DFT results

According to HSE06 on r2SCAN geometries, an In atom (bonded to 5 O; 3.87 Å from the defect) at an O vacancy holding two H (charge +2; as one H on metal and a hydroxyl; the missing O was bonded to 3 Ga; nearest metals Ga at 1.8 Å, Ga at 2.4 Å, Ga at 2.8 Å, Ga at 2.9 Å and Ga at 3.1 Å) in amorphous 1:4:1 indium-gallium-zinc oxide (remark: such values missed their lab check, which had only other elements; a learned potential made the glass) has an indium-115 quadrupolar coupling C_Q of -306 MHz. At the r²SCAN level, a Ga atom (bonded to 4 O; 3.93 Å from the defect) at an O vacancy (charge 0; the missing O was bonded to 3 Ga; nearest metals Ga at 1.6 Å, Ga at 1.6 Å, Ga at 2.3 Å, Ga at 3.3 Å and Ga at 3.7 Å) in amorphous Ga-Zn oxide (Ga:Zn = 5:1) (remark: not checked against measurements; a learned potential made the glass; with the core hole its sign may differ) shows a Ga 1s binding energy shift in the initial-state approximation, relative to the Ga mean in the pristine film of -0.09 eV and an initial-state Ga 1s core-level binding energy shift relative to the same atom in the defect-free structure of 0.20 eV. At the ωB97M-V//ωB97X-D3(BJ) level, gas-phase cleavage of the parent ion RuOCl3⁺ into the fragment ion RuCl3⁺ and atomic O (remark: not checked against measurements) shows a dissociation energy at 0 K of 3.59 eV. According to PBE0-D3(BJ)//ωB97X-D3(BJ), the gas-phase dissociative ionization e⁻ + AlMePh → AlMe + Ph⁺ + 2 e⁻ (remark: not checked against measurements) has a 0 K thermochemical threshold energy of 10.65 eV. At the LC-ωPBE-D3(BJ)/SMD//B3LYP-D4 level, aqueous Ga-N scission with HF as the etching species (Ga(OH)2(H2O)-NH2 cluster for GaN) (pathway with the entering group first bound to the metal, at 1 M etchant with 3 more explicit waters) (remark: this method missed its lab check; includes the metal's uptake of water; the metal may hold too few waters) shows a G(reactant complex) − G(separated reactants) at 25 °C of 16.3 kJ mol⁻¹, a ΔG‡(TS1) relative to separated reactants (Ga–F formation + 3 H transfers, 25 °C) of 27.1 kJ mol⁻¹, a ΔG(separated reactants → intermediate) at 25 °C, with the bond still intact and a new ligand other than water on the metal of -6.1 kJ mol⁻¹, a Gibbs free energy of TS2 (Ga–N bond cleavage) relative to the separated reactants at 25 °C of 39.0 kJ mol⁻¹ and a free energy of the product complex with respect to the isolated reactants at 25 °C of -8.9 kJ mol⁻¹. At the r2SCAN+rVV10 level, a surface O atom (bonded to Si, and to Hf of the adsorbate; 0.3 Å below the adsorbate-free surface's top heavy atom) beside reacted Hf(OiPr)4 (turned into C12H29HfO4 (with H from the slab, on O)) on OH-terminated α-cristobalite SiO2(101) bearing 4.9 single Si–OH groups per square nanometer (coverage 0.61 × 10¹⁴ cm⁻²) (remark: other products may be lower) shows a length of the O–Si bond of 1.58 angstrom and an O(surface)-Hf(adsorbate) bond distance of 2.06 angstrom. According to r2SCAN+rVV10, a C atom (bonded to H, N and C) of intact adsorbed pyrrole on OH-terminated m-HfO2(-111) (terminal OH: 2.3 nm⁻², bridging OH: 2.3 nm⁻²) (coverage 0.76 × 10¹⁴ cm⁻²) has a length of the C–H bond of 1.08 angstrom, a length of the C–N bond of 1.35 angstrom, a r(C-C) of 1.39 angstrom and a height above the topmost non-hydrogen atom of the adsorbate-free surface of 1.6 angstrom. At the r²SCAN level, TiAl [P4/mmm] (L10 structure, in tension along [001], other stresses relaxed) shows a lateral strain ε_lat parallel to [100] at 15% axial extension of -3.8 % and a lateral strain ε_lat parallel to [100] at 17.5% axial extension of -4.1 %. According to PBE0-D3(BJ)//ωB97X-D3(BJ), gaseous SiMe3(NCO) (name: (isocyanato)trimethylsilane) (remark: not checked against measurements; the ion is at best metastable; a dipole-bound anion wouldn't show in this basis) has an adiabatic electron affinity Eea of -0.61 eV. At the GGA-PBEsol level, tetragonal (P42/nmc) HfO2 with Al on 12.5% of the cation sites and compensating vacancies on 3.12% of the O sites (clamped to the polar phase's (001) plane at +2% biaxial strain, in its own lowest orientation, one quasi-random Hf28Al4O62 cell) (remark: not checked against measurements; the tetragonal cell is distorted, and is tetragonal only on average) shows a shortest edge length of the pseudo-cubic unit cell of 4.963 angstrom, an intermediate-length cell edge in the pseudocubic setting of 5.076 angstrom and a largest of the three pseudocubic cell lengths of 5.348 angstrom. According to ωB97X-D3(BJ), gaseous InMe2(tBu) (name: (tert-butyl)dimethylindium) has a zero-point vibrational energy (ZPVE) of 5.207 eV. According to DD-RSH-CAM, an O dopant on a C site (OC) in 4H-SiC (Wyckoff 2b site, 4-fold coordinated by Si, mean neighbour distance 1.88 Å) has a (2+/+) level relative to the valence band maximum of 2.18 eV, a (2+/+) level's depth below the conduction band minimum of 1.16 eV, a (+/0) level relative to the valence band maximum of 2.59 eV and a (+/0) level's depth below the conduction band minimum of 0.75 eV. According to harmonic transition-state theory on r2SCAN+rVV10//rev-vdW-DF2, the reaction Ru(cyclo[C(CH(CH3)2)CHCHC(CH2)CHCH])* → Ru* + cyclo[C(CH(CH3)2)CHCHC(CH2)CHCH]* on Ru(0001) (remark: the same calculation in rev-vdW-DF2 missed its lab check on barriers) has a 200 °C forward rate constant, log10(k/s⁻¹) of 8.9, a 300 °C forward rate constant, log10(k/s⁻¹) of 9.6, a 400 °C forward rate constant, log10(k/s⁻¹) of 10.0 and a log10 kb (s⁻¹ per site, unit coverages) at 300 °C of 6.5. According to r²SCAN, a Ga atom (neighbours O at 1.83, 1.86, 1.87 and 1.90 Å; nearest metal In at 3.08 Å; 2.41 Å from the defect) at interstitial H (charge +1; as a hydroxyl; nearest metals Ga at 2.4 Å, Zn at 2.6 Å, In at 2.6 Å, Ga at 3.1 Å and Ga at 3.5 Å) in amorphous 1:1:4 indium-gallium-zinc oxide (remark: such values missed their lab check; a learned potential made the glass; the sign means little, as η is near 1) has a nuclear quadrupole coupling constant C_Q of ⁷¹Ga of -15.8 MHz and an EFG asymmetry parameter η of 0.96. At the r²SCAN level, an In atom (neighbours O at 2.08, 2.09, 2.12, 2.19 and 2.33 Å; nearest metal Ga at 3.15 Å; 2.22 Å from the defect) at an O vacancy (charge +1; the missing O was bonded to 4 In; nearest metals In at 1.9 Å, In at 2.2 Å, In at 2.3 Å, In at 2.4 Å and Ga at 3.4 Å) in amorphous 3:1:2 indium-gallium-zinc oxide (remark: not checked against measurements; a learned potential made the glass; it may ionize in a larger cell; this method's Ga and In couplings were 30 to 70% too small in two measured radicals; the isotropic part lacks core polarization) shows an isotropic hyperfine interaction with the indium-115 nucleus of 108 MHz, a smallest-magnitude principal value of the ¹¹⁵In hyperfine tensor of 102 MHz, a ¹¹⁵In hyperfine interaction along the principal axis of second-strongest coupling of 105 MHz and a ¹¹⁵In A-tensor principal value (largest by absolute value) of 116 MHz. At the r2SCAN+rVV10 level, tBuOH adsorbed on β-Si3N4(0001) with 6.0 NH2 and 6.0 NH per nm² (coverage 0.67 per nm², intact) shows a net Bader charge of the adsorbate of -0.04 e and an adsorbate-induced shift of the vacuum level of 0.10 eV. In experiments on TaSi2 (P6222), the work function is 4.71 eV (298 K). At the optB88-vdW//rev-vdW-DF2 level, a (10-11)-oriented surface of hexagonal tantalum silicide (TaSi2) [#181] (outer planes as cut: TaSi/Ta/TaSi/Si at depths of 0.0/0.6/1.2/1.7 Å) (remark: not checked against measurements) shows a work function of 4.32 eV. At the ωB97M-V//ωB97X-D3(BJ) level, the gas-phase dissociation SiEt(OMe)⁻ → Si(OMe) + C2H5⁻ (remark: not checked against measurements) shows a dissociation energy at 0 K of 3.33 eV. At the transition-state theory with Eckart tunneling on PBE0-D3(BJ)//ωB97X-D3(BJ) level, the gas-phase protolysis MoCl4 + HCOOH → Mo(HCOO)Cl3 + HCl (remark: the same calculation in ωB97M-V missed its lab check on rates) shows a log10 rate constant (cm3 molecule-1 s-1, 100 °C, high-P limit) of -17.9, a log10 rate constant (cm3 molecule-1 s-1, 200 °C, high-P limit) of -16.9, a log10 rate constant (cm3 molecule-1 s-1, 300 °C, high-P limit) of -16.3 and a log10 rate constant (cm3 molecule-1 s-1, 400 °C, high-P limit) of -15.7. At the HISS level, Ir on Al's site in α-Al2O3 [R-3c] (net spin 2 μB at charge +2 and 1 μB at charge +1) shows a generalized coordinate change ΔQ, charge states +2/+1 of 1.04 amu^½ Å and a largest atom displacement on changing charge state, +2/+1 of 0.12 angstrom. At the HSE06 level, a Zn vacancy defect (VZn) in monoclinic indium gallium zinc oxide (InGaZnO4) [#10] (Ga and Zn ordered in rows, charge -1, spin 1/2, about Cs symmetry, nucleus: O with 1 Zn at 2.02 Å and 3 In at 2.15 to 2.19 Å, 2.71 Å from the atom with the most spin) (remark: this charge is never the stable one) shows a ¹⁷O Fermi contact term of -3.89 MHz, a uniaxial hyperfine constant b of the oxygen-17 nucleus (A∥ = a + 2b) of -10.8 MHz, an integrated spin magnetization in the atom's Voronoi volume of 0.058 electrons, a site-projected net spin of s character (PAW sphere) of 0.001 electrons and a net p-electron spin within the atom's projector augmented-wave sphere of 0.055 electrons. At the r²SCAN level, 1/6[11-2](111) slip in cubic Ge [#227] (glide-set plane, p-type with a carrier density of 2×10²⁰ cm^-3) shows a slip vector magnitude of 2.318 angstrom. According to ωB97M-V//ωB97X-D3(BJ), the gas-phase dissociation Rh(allyl)3⁺ → Rh(allyl)2⁺ + allyl (remark: not checked against measurements) has a dissociation energy at 0 K of 1.31 eV. At the r2SCAN+rVV10 level, the reaction [C6H5N]H* + SiH3(NiPr2) → [C6H5N]SiH3* + HNiPr2 (SiH3(NiPr2) = (diisopropylamino)silane) at a full inhibitor layer of aniline (bound by aniline → C6H6N* + ½ H2; 5.4 per nm²), less one molecule per cell, on bare Cu(111) (1.48 nm² cell) (remark: an unconfirmed saddle; other bonds change too) shows a transition-state Bader charge of the reacting H atom of 0.45 e and a transition-state Bader charge of the reacting Si atom of 2.94 e.